First-principles data

Within RPBE, an individual Au atom on the (110) surface of W (remark: the same calculation in r2SCAN+rVV10 missed its lab check on metal adatoms) is found to have an adatom adsorption energy, E_ads = E(slab+atom) − E(slab) − E(atom) of -3.204 eV.